{"formula": "NbW₂MoSe₈", "sg": "Pmm2, No. 25", "case": "+1.5% (010) biaxial strain, out-of-plane dimension fixed", "xc": "PBE+D3(BJ)", "strain energy per atom [meV/atom]": 5.908, "average in-plane stress (tensile positive) [GPa]": 3.165}
{"formula": "Zr₂Nb₄C₃N₃", "sg": "P3m1, No. 156", "xc": "vdW-DF", "ΔEf [eV/atom]": -1.09}
{"formula": "Sr2SnZrO6", "sg": "P4/mmm", "case": "at 6 GPa", "xc": "rigid-ion Morse (force field)", "volume per atom [Å³ per atom]": 13.5}
{"formula": "HgPbO₃", "sg": "R32, No. 155", "xc": "SevenNet-l3i5 (machine-learned potential)", "volume per atom [Å³ per atom]": 15.3}
{"formula": "HfNb", "sg": "Cm, No. 8", "xc": "optB86b-vdW", "density of electronic states g(E) within roughly 0.2 eV on either side of the Fermi level [states/eV per atom]": 1.439}
{"formula": "AgCuAl₂", "sg": "P6̄m2, No. 187", "xc": "PET-MAD-S 1.6 (machine-learned potential)", "lowest zone-centre optic mode frequency (negative when imaginary) [1/cm]": 67.45}
{"formula": "ordered Ga₀.₂₅Al₀.₇₅Sb₀.₅As₀.₅", "sg": "Pm, No. 6", "case": "uniaxially strained by -1% along [010]", "xc": "r²SCAN", "computed smallest valence-to-conduction band gap at the same k-point [eV]": 0.694}
{"formula": "fcc Fe", "sg": "Fm3̄m, No. 225", "xc": "PET-OMat-S (machine-learned potential)", "remark": "not the ground state", "B0 [GPa]": 106, "experimental value": "bulk modulus 127 GPa (fcc, zero-pressure value from linear pressure fit, synchrotron X-ray diffraction)"}